1. α-quartz SiO2, V_Si–C_Si, defect charge -4, C1 point symmetry: r²SCAN (remark: the structure may be metastable in r2SCAN) shortest C–O bond length at the defect 1.202 Å, total spin moment m_spin 0 μB
2. clean Ru(0001), C atom (bonded to O and 2 C, and to Ru of the surface) of intact adsorbed acetone, coverage 0.99 × 10¹⁴ cm⁻²: r²SCAN+rVV10 r(C-O) 1.40 Å, r(C-C) 1.50 Å, d(C–Ru_surf) 2.12 Å, height above the topmost non-hydrogen atom of the adsorbate-free surface 2.2 Å
3. baddeleyite-type HfO2, In_Hf–C_O, charge state 0, 3-fold coordinated O site, C1 symmetry: PBEsol at r²SCAN's lattice length of the defect's C-O bond 1.424 Å
4. Mo(110) slab with a p(2×1) array of O adatoms in threefold-coordinated hollows (½ monolayer), C atom (bonded to O and 2 C, and to Mo of the surface) of intact adsorbed hexafluoroacetylacetone (enol), coverage 0.89 × 10¹⁴ cm⁻²: r²SCAN+rVV10 (remark: at best metastable, as a reacted form is lower) r(C-O) 1.46 Å, length of the shortest carbon–carbon bond 1.48 Å, max. C-C bond distance 1.52 Å, d(C–Mo_surf) 2.38 Å, height above the topmost non-hydrogen atom of the adsorbate-free surface 1.2 Å
5. clean Ir(111), C atom (in C4CrO4; bonded to O and Cr; one of 3 alike) of reacted Cr(CO)6 (split into C4CrO4 (on Ir) and 2 × CO (on Ir)), coverage 0.98 × 10¹⁴ cm⁻²: r²SCAN+rVV10 (remark: other products may be lower) r(C-O) 1.14 Å, r(C-Cr) 1.87 Å, height above the topmost non-hydrogen atom of the adsorbate-free surface 3.7 Å